Calculated properties

| Formula | Space group | Method | Formation energy [eV atom⁻¹] |
|---|---|---|---|
| Ag2CuTaS4 | P-42m, no. 111 | HSE06 | -0.67 |